Calculated properties

Compound	Symmetry	Functional	Average volume per atom [Å³ per atom]
Mn4Ru2TlTe2	I4/mmm	r²SCAN	20.4
Ag6Mo2O7IF3	P3m1	r²SCAN	15.8